DFT results

We ran HISS on a (110) film of La2Sc (thickness of about 10 Å, with substitution of the outermost La by Ag) and found that its vacuum work function is 3.42 eV.
We ran PBEsol on a (110) film of PdAl2 (thickness of about 15 Å, with substitution of the outermost Al by Ga) and found that its vacuum work function is 4.54 eV.
When the (100) surface of ScAsS [P4/nmm] (5.5 Å film) is calculated with HSE06, the vacuum work function is 4.95 eV.
We ran PBEsol on the AuCu2Zn (110) surface [Pmm2, orthorhombic] (thickness t = 4.3 Å) (remark: doubtful) and found that its vacuum work function is 4.79 eV.